## initially clean Si(111)-(2×2) adatom–rest-atom surface after adsorption of 1.3 Cl atoms per nm², reaction Cl(g) → Cl(surface), periodic surface cell, 1.53 nm² in area
rev-vdW-DF2//r2SCAN+rVV10 results
remark: r2SCAN+rVV10 missed its lab check on metals
average ΔE of reaction over the coverage range from zero to the present coverage: -3.92 eV

## Ge(110), with one H on each top Ge atom, after replacing 0.7 H per nm² by Br, reaction H(surface) + HBr(g) → Br(surface) + H2(g), 1.36 nm² cell
HSE06//r2SCAN+rVV10 results
remark: r2SCAN+rVV10 missed its lab check on metals
average ΔE of reaction over the coverage range from zero to the present coverage: -0.67 eV

## initially bare Rh(111), after adsorbing 4.0 I per nm², reaction HI(g) → I(surface) + 1/2 H2(g), 0.75 nm² cell
RPBE//r2SCAN+rVV10 results
remark: r2SCAN+rVV10 missed its lab check; r2SCAN+rVV10's magnetism here may be an artefact
average ΔE of reaction over the coverage range from zero to the present coverage: -1.50 eV

## (11-20) face of 4H-SiC, initially bare, after adsorbing 0.9 HF per square nanometre, reaction HF(g) → HF(surface, split or whole), periodic surface cell, 1.07 nm² in area
rev-vdW-DF2//r2SCAN+rVV10 results
remark: r2SCAN+rVV10 missed its lab check on metals
average ΔE of reaction over the coverage range from zero to the present coverage: -3.68 eV

## (10-10) surface of GaN, capped with one OH per top-layer Ga and one H per top-layer N, in which 6.1 OH per nm² have been replaced by Cl, reaction OH(surface) + HCl(g) → Cl(surface) + H2O(g), periodic surface cell, 0.99 nm² in area
rev-vdW-DF2//r2SCAN+rVV10 results
remark: not checked against measurements
average ΔE of reaction over the coverage range from zero to the present coverage: -0.41 eV
incremental reaction energy, averaged from 4.1 per nm² up to this coverage: -0.29 eV